Calculations on a dangling bond on a Ga atom bonded to three N, with S added, near the interface of SiO2 on the polar orientations of GaN (0.7 Å into the GaN from its (0001) gallium-face interface with SiO2 (interface 1)) with HSE06 (remark: one site in one model; the passivant also bonds to other atoms) yield a net spin moment, q = +2 of 1 μB, a d(S–O), shortest bond of the S atom, q = +2 of 1.643 Å, an IAO partial charge on S (charge state +2) of 0.62 e and a maximum on-site spin moment from Hirshfeld partitioning, on S, charge state +2 of 0.67 μB. With HSE06, we obtain for (N_O + F) near the a-SiO2/a-InGaZnO4 interface (model 2) (1.5 Å from interface 1 on the amorphous InGaZnO4 side) (remark: one site in one model) a net spin moment, q = -2 of 0.00 μB. Calculations on a Si vacancy decorated with 2 H atoms near the interface of Si3N4 on Si(001) (1.2 Å on the silicon side of interface no. 1) with HSE06 (remark: one site in one model) yield a net spin moment, q = -1 of 1 μB and a maximum on-site spin moment from Hirshfeld partitioning, on Si, charge state -1 of 0.41 μB. Calculations on one HF molecule on free-standing graphene with a four-atom hole (one C and its three neighbours) (bound by physisorption) with rev-vdW-DF2 on r²SCAN+rVV10 geometries yield a total magnetic moment of 0.00 μB. With HSE06, we obtain for V_In–2H complex near the interface of a-HfO2 on a-In2O3 (3.0 Å from interface 1 on the amorphous In2O3 side) (remark: one site in one model) a net spin moment, q = +1 of 0.00 μB. Calculations on As_Al near the interface of Al2O3-capped, cation-terminated In0.5Ga0.5As(001) (5.8 Å into the amorphous Al2O3 from interface 1, the upper cation-terminated (001) face of In0.5Ga0.5As against Al2O3, at a site bonded to 5 O) with HSE06 (remark: one site in one model) yield a net spin moment, q = +1 of 1 μB, a d(As–O), shortest bond of the As atom, q = +1 of 1.812 Å, an IAO partial charge on As (charge state +1) of 1.65 e and a maximum on-site spin moment from Hirshfeld partitioning, on As, charge state +1 of 0.34 μB. Calculations on phosphorus vacancy in the vicinity of the interface between a pseudomorphic In0.5Ga0.5As layer and InP(001) (distance from interface 1 into InP = 5.2 Å, 4 bonds to In) with HSE06 (remark: one site in one model) yield a net spin moment, q = +3 of 0.00 μB and a nearest In–In spacing across the vacancy for q = +3 of 5.10 Å. Calculations on a C dangling bond (backed by three Si, a C adatom over a second-layer C) with added OH near the interface of SiO2 on the polar faces of 4H-SiC (d = 0.4 Å into a-SiO2 from interface 1, 4H-SiC(0001) Si face / a-SiO2) with HSE06 (remark: one site in one model; its depth differs with its charge) yield a net spin moment, q = 0 of 0.00 μB. With HSE06, we obtain for the (V_O + F) complex near the SiO2/Si0.25Ge0.75(001) interface, Si0.25Ge0.75 relaxed (0.0 Å from interface 1 on the amorphous SiO2 side) (remark: one site in one model; its depth differs with its charge) a net spin moment, q = -1 of 0.00 μB, a d(F–Si), shortest bond of the F atom, q = -1 of 1.602 Å and an IAO partial charge on F (charge state -1) of -0.55 e. With HSE06, we obtain for an N vacancy near the interface of Si3N4 on the polar faces of GaN (amorphous Si3N4 on GaN(000-1) (N face), interface no. 2, 3.7 Å from the interface into the Si3N4, site with 3 Si nearest neighbours) (remark: one site in one model) a net spin moment, q = +3 of 0.00 μB and a nearest Si–Si spacing across the vacancy for q = +3 of 3.50 Å. Calculations on an As vacancy near the interface of Al2O3 on As-terminated GaAs(001) (0.7 Å into the GaAs from interface 1, the upper As-terminated (001) face of GaAs against Al2O3, at a site bonded to 2 Al + 2 Ga) with HSE06 (remark: one site in one model; the defect moves or rebonds away from this site) yield a net spin moment, q = +1 of 0.00 μB and a nearest Ga–Ga spacing across the vacancy for q = +1 of 2.46 Å. Calculations on a Si dangling bond (backed by two O and one Si) with added S near the interface of SiO2 on Si(110) (1.4 Å from interface 1 on the amorphous SiO2 side) with HSE06 (remark: one site in one model; the passivant also bonds to other atoms) yield a net spin moment, q = 0 of 1 μB, a d(S–Si), shortest bond of the S atom, q = 0 of 2.133 Å, an IAO partial charge on S (charge state 0) of -0.37 e and a maximum on-site spin moment from Hirshfeld partitioning, on Si, charge state 0 of 0.32 μB.